Computed values

## a single P adatom on Rh(100)
r2SCAN+rVV10 results
remark: the program warned about an electronic state
shortest adatom–Rh bond length at the saddle point of the hop with the lowest activation energy: 2.16 Å
height h at the TS of the most favorable hop, above the top atom of the clean surface: 1.73 Å
Bader charge at the transition state for the most favourable hop: 0.17 e
abs(μ$_{spin}$) on the adatom (Hirshfeld, easiest-hop saddle): 0.00 μB